Simulation summary

We ran LDA on Al$_{4}$ScN$_{5}$ (Immm) (remark: doubtful: it includes the strain energy of another functional's geometry) and found that its formation energy is -1.65 eV per atom.

We ran optB88-vdW on Hf3TiO8 (P-4m2) (remark: doubtful: it includes the strain energy of another functional's geometry) and found that its formation energy is -3.68 eV per atom.